First-principles data

Task: estimate the r2SCAN result for KGaTe2 (space group I-42d, #122).
Answer: min. optical phonon freq. at Γ (imag. as negative) 34.03 cm-1

Task: estimate the SevenNet-0 (machine-learned potential) result for TaMoZn4 (space group F-43m, #216).
Answer: min. optical phonon freq. at Γ (imag. as negative) 12.20 cm-1

Q: What does rVV10 give for Hf2SnS2Se4 (space group P3m1) (-2% uniaxial strain along [11-20])?
A: The min. optical phonon freq. at Γ (imag. as negative) is 17.37 cm-1.

Task: estimate the MACE-MPA-0 (machine-learned potential) result for Ir2CoAl4 (space group R-3m, #166).
Answer: min. optical phonon freq. at Γ (imag. as negative) 82.43 cm-1